{"formula": "monoclinic Ti4NbN5", "sg": "No. 12", "case": "B_{i}× defect, 30-atom simulation cell, with respect to the elemental phases", "xc": "GGA-PBEsol", "ΔE_f [eV]": 4.28}
{"formula": "monoclinic HfTiSi2", "sg": "No. 11", "xc": "GGA-PBE", "shortest interatomic distance d_min [Å]": 2.424}